r2SCAN predicts that NiPtRh6 [Cmmm] has an avg. distance from Pt to its 12 NNs of 2.691 Å.
r2SCAN predicts that Sc2Pd3PtZn3 [Cm] has an avg. distance from Pt to its 12 NNs of 2.820 Å and an avg. distance from Pd to its 12 NNs of 2.810 Å.